DFT results

At the HSE06 + SOC level, holes in α-PbO (space group P4/nmm) shows a thermopower at 300 K for a doping level of 1e+18 cm⁻³ of 615 uV/K, a thermopower at 300 K for a doping level of 1e+19 cm⁻³ of 417 uV/K, a thermopower at 300 K for a doping level of 1e+20 cm⁻³ of 218 uV/K and a thermopower at 300 K for a doping level of 1e+21 cm⁻³ of 50 uV/K.